DFT results

DFT (PBEsol) gives ordered GaAs0.5Sb0.5 (#115) (at 2 GPa) a mean atomic volume of 24.9 Å^3/atom. DFT (PBEsol) predicts that BaFe2P2Cl2 (#12) has an average Cl-site bond length (2 nearest neighbors) of 2.291 Å. DFT (LDA) predicts that BiIn2GaO6 (#146) has a conduction-band effective mass of 0.57 mₑ. SevenNet-0 (machine-learned potential) gives Mg3NiO4 (Pm-3m) a mean atomic volume of 9.6 Å^3/atom.